Compound	Symmetry	System	Method	Volume per atom [Å3/atom]
TaPtSe₄	#10	-	optB88-vdW	24
Mn3Co3Sn2	Amm2	-1% biaxial strain in the (001) plane	DFT-PBE	14